DFT results

Calculations on the elementary step CCHCH(O)CHCC* + * → CCHCH(O)CCC* + H* on Ru(10-11) with optB88-vdW//rev-vdW-DF2 (remark: not checked against measurements) yield a reaction energy (each species adsorbed separately) of 0.45 eV.